The Al_Si-Al_Si complex in zinc-blende SiC (polytype: 3C, charge: -1, electron spin: 1/2, symmetry: ~C2v) was studied in DD-PBE0 on HSE06 geometries, where its N↑ − N↓ summed over all Al atoms equals 0.06 electrons, its N↑ − N↓ summed over all C atoms equals 0.91 electrons and its N↑ − N↓ summed over all Si atoms equals 0.03 electrons.
The Hf_Al-Vac_O complex in corundum (Al2O3) (0 charge state, S = 1/2, symmetry close to C1) was studied in DFT-HSE06, where its N↑ − N↓ summed over all Al atoms equals 0.24 electrons, its N↑ − N↓ summed over all Hf atoms equals 0.53 electrons and its N↑ − N↓ summed over all O atoms equals 0.23 electrons.
Si on Al's site next to Ti on Al's site in wurtzite AlN in P63mc (charge -1, spin 3/2, about C1 symmetry) was studied in DD-PBE0 on HSE06 geometries, where its N↑ − N↓ summed over all Al atoms equals 0.58 electrons, its N↑ − N↓ summed over all N atoms equals 0.53 electrons, its N↑ − N↓ summed over all Si atoms equals 0.03 electrons and its N↑ − N↓ summed over all Ti atoms equals 1.86 electrons.